{"compound": "a regular Sn-Al bond with added F near the interface of amorphous Al2O3 on SnO(001)", "system": "0.7 Å into the SnO from interface 1", "method": "HSE06+D3(BJ)", "remark": "one site in one model; the passivant doesn't stay bonded at the defect; not checked against measurements", "F binding energy (positive if bound) relative to interstitial F 5.5 Å into SnO, Fermi level at the SnO VBM [eV]": 0.88, "E_bind(F) w.r.t. F_i 5.5 Å into SnO, positive if bound, EF = E_midgap of SnO [eV]": 1.12, "dissociation energy to interstitial F 5.5 Å inside the SnO, Fermi level at the bottom of the SnO conduction band [eV]": 1.23}
{"compound": "the aqueous cleavage of the Si-N bond of Si(NHSiH3)(NH2)2-NH2 (a cluster model of silicon nitride) by OH⁻ with N(CH3)4⁺", "system": "3 further explicit waters, etchant at 1 mol/L, its parts already together, associative path", "method": "ωB97M-V/C-PCM//B3LYP-D4", "remark": "this method missed its lab check", "G_rel of the reactant complex (RC) at 25 °C, with the infinitely separated reactants set to zero [kJ mol⁻¹]": 29.1, "ΔG_TS1 relative to the sum of the isolated reactants (Si–O bond making, T = 25 °C) [kJ mol⁻¹]": 76.9, "Gibbs free energy of the first intermediate (adduct) relative to the separated reactants at 25 °C [kJ mol⁻¹]": 30.4, "Gibbs energy ΔG of the 2nd intermediate (addition complex) relative to the infinitely separated reactants at 25 °C [kJ mol⁻¹]": 14.6, "Int3 adduct free energy vs. free reactants (25 °C) [kJ mol⁻¹]": 17.8, "Gibbs free energy of the product complex relative to the separated reactants at 25 °C [kJ mol⁻¹]": -41.6}